DFT results

formula  symmetry  functional  result
LaIrCuGa2  P4/nmm, No. 129  r²SCAN  mean Bader atomic volume of lanthanum 21.2 Å³; mean Bader atomic volume of iridium 21.5 Å³; mean Bader atomic volume of copper 17.4 Å³; mean Bader atomic volume of gallium 16.2 Å³
BiNiPtO6  P42nm  r²SCAN+U  mean Bader atomic volume of bismuth 13.1 Å³; mean Bader atomic volume of nickel 8.5 Å³; mean Bader atomic volume of platinum 11.8 Å³; mean Bader atomic volume of oxygen 11.9 Å³
Y4TiIr5  P4/mmm, No. 123  r²SCAN  mean Bader atomic volume of yttrium 13.6 Å³; mean Bader atomic volume of titanium 9.2 Å³; mean Bader atomic volume of iridium 25.0 Å³
LaY2Sn  Cmcm, No. 63  r²SCAN  mean Bader atomic volume of lanthanum 29.0 Å³; mean Bader atomic volume of yttrium 26.4 Å³; mean Bader atomic volume of tin 46.8 Å³
Hf6MnFe5  Immm, No. 71  r²SCAN  mean Bader atomic volume of hafnium 13.6 Å³; mean Bader atomic volume of manganese 16.2 Å³; mean Bader atomic volume of iron 17.1 Å³
Pt2RhSb  Cmmm, No. 65  r²SCAN  mean Bader atomic volume of platinum 17.6 Å³; mean Bader atomic volume of rhodium 15.0 Å³; mean Bader atomic volume of antimony 15.3 Å³
In2S3 (indium sulfide)  Cm, No. 8  r²SCAN+rVV10  mean Bader atomic volume of indium 15.9 Å³; mean Bader atomic volume of sulfur 27.3 Å³
Nb5Si2P  I4/mcm, No. 140  r²SCAN  mean Bader atomic volume of niobium 15.1 Å³; mean Bader atomic volume of silicon 16.0 Å³; mean Bader atomic volume of phosphorus 19.1 Å³
Ca2Co2Si2C  C2/m, No. 12  r²SCAN  mean Bader atomic volume of calcium 12.8 Å³; mean Bader atomic volume of cobalt 14.7 Å³; mean Bader atomic volume of silicon 20.3 Å³; mean Bader atomic volume of carbon 13.8 Å³
Zr6Zn5In  Immm  r²SCAN  mean Bader atomic volume of zirconium 17.3 Å³; mean Bader atomic volume of zinc 19.9 Å³; mean Bader atomic volume of indium 24.9 Å³
K2PdAs2  Cmcm  r²SCAN+rVV10  mean Bader atomic volume of potassium 22.5 Å³; mean Bader atomic volume of palladium 22.3 Å³; mean Bader atomic volume of arsenic 34.9 Å³
YSc2AuO  P4/mmm  r²SCAN  mean Bader atomic volume of yttrium 15.0 Å³; mean Bader atomic volume of scandium 12.2 Å³; mean Bader atomic volume of gold 38.5 Å³; mean Bader atomic volume of oxygen 11.9 Å³
LaNi  Pnma  r²SCAN  mean Bader atomic volume of lanthanum 24.1 Å³; mean Bader atomic volume of nickel 21.0 Å³
MgAuAl2  Cmcm, No. 63  r²SCAN  mean Bader atomic volume of magnesium 6.5 Å³; mean Bader atomic volume of gold 38.5 Å³; mean Bader atomic volume of aluminum 13.3 Å³
MgNi2Pt9  P4/mmm, No. 123  r²SCAN  mean Bader atomic volume of magnesium 4.8 Å³; mean Bader atomic volume of nickel 9.9 Å³; mean Bader atomic volume of platinum 16.7 Å³
MgPtAgIn  F-43m, No. 216  r²SCAN  mean Bader atomic volume of magnesium 5.7 Å³; mean Bader atomic volume of platinum 27.0 Å³; mean Bader atomic volume of silver 20.1 Å³; mean Bader atomic volume of indium 17.2 Å³
Y2ScAg3  P4/mmm, No. 123  r²SCAN  mean Bader atomic volume of yttrium 17.1 Å³; mean Bader atomic volume of scandium 12.4 Å³; mean Bader atomic volume of silver 29.4 Å³
Y2InNpO8  Cmmm, No. 65  r²SCAN  mean Bader atomic volume of yttrium 12.6 Å³; mean Bader atomic volume of indium 13.0 Å³; mean Bader atomic volume of neptunium 13.2 Å³; mean Bader atomic volume of oxygen 15.0 Å³
Rb2AuSbS4  Pbcm, No. 57  r²SCAN+rVV10  mean Bader atomic volume of rubidium 28.6 Å³; mean Bader atomic volume of gold 31.4 Å³; mean Bader atomic volume of antimony 18.5 Å³; mean Bader atomic volume of sulfur 33.3 Å³
C12H12IN3O  P-1  r²SCAN+rVV10  mean Bader atomic volume of carbon 9.8 Å³; mean Bader atomic volume of hydrogen 5.9 Å³; mean Bader atomic volume of oxygen 18.5 Å³; mean Bader atomic volume of nitrogen 13.2 Å³; mean Bader atomic volume of iodine 44.6 Å³
C17H16O4S  Cc, No. 9  r²SCAN+rVV10  mean Bader atomic volume of carbon 10.1 Å³; mean Bader atomic volume of hydrogen 6.1 Å³; mean Bader atomic volume of oxygen 15.9 Å³; mean Bader atomic volume of sulfur 25.3 Å³
Ca4Ni13C4  Cmmm, No. 65  r²SCAN  mean Bader atomic volume of calcium 12.1 Å³; mean Bader atomic volume of nickel 13.8 Å³; mean Bader atomic volume of carbon 10.0 Å³
Ag3NbO4  Pmn21, No. 31  r²SCAN  mean Bader atomic volume of silver 19.2 Å³; mean Bader atomic volume of niobium 11.7 Å³; mean Bader atomic volume of oxygen 15.3 Å³
Sc2AuAl  P4/mmm, No. 123  r²SCAN  mean Bader atomic volume of scandium 11.8 Å³; mean Bader atomic volume of gold 30.4 Å³; mean Bader atomic volume of aluminum 23.4 Å³
TiVIn2  P4/mmm, No. 123  r²SCAN  mean Bader atomic volume of titanium 14.0 Å³; mean Bader atomic volume of vanadium 14.5 Å³; mean Bader atomic volume of indium 23.4 Å³
Nb2V3Ni  R-3m, No. 166  r²SCAN  mean Bader atomic volume of niobium 16.4 Å³; mean Bader atomic volume of vanadium 12.8 Å³; mean Bader atomic volume of nickel 15.6 Å³
LiHgPS4  I-4, No. 82  r²SCAN  mean Bader atomic volume of lithium 3.7 Å³; mean Bader atomic volume of mercury 24.5 Å³; mean Bader atomic volume of phosphorus 10.3 Å³; mean Bader atomic volume of sulfur 31.3 Å³
Y2VRu5Si2  P4/mbm, No. 127  r²SCAN  mean Bader atomic volume of yttrium 13.4 Å³; mean Bader atomic volume of vanadium 10.7 Å³; mean Bader atomic volume of ruthenium 19.4 Å³; mean Bader atomic volume of silicon 10.8 Å³
Nb6Cr5Al  Immm, No. 71  r²SCAN  mean Bader atomic volume of niobium 16.1 Å³; mean Bader atomic volume of chromium 14.1 Å³; mean Bader atomic volume of aluminum 14.0 Å³
Y4GaSn  C2/c, No. 15  r²SCAN  mean Bader atomic volume of yttrium 23.0 Å³; mean Bader atomic volume of gallium 33.5 Å³; mean Bader atomic volume of tin 45.9 Å³
Co2MoSi  P4/mmm, No. 123  r²SCAN  mean Bader atomic volume of cobalt 11.4 Å³; mean Bader atomic volume of molybdenum 13.9 Å³; mean Bader atomic volume of silicon 9.5 Å³
RhIrAs6  C2/m  r²SCAN  mean Bader atomic volume of rhodium 17.1 Å³; mean Bader atomic volume of iridium 19.4 Å³; mean Bader atomic volume of arsenic 19.4 Å³